[DFT (r2SCAN)] InGaZnO₄ in a low-density amorphous state at 5.53 g/cm³, O atom (bonded to 2 In and 2 Zn at 1.96 to 2.30 Å), defect-free, quenched sample 7 (remark: such values missed their lab check; a learned potential made the glass): NQCC C_Q for ¹⁷O = -2.17 MHz, asymmetry parameter η of the electric field gradient tensor = 0.84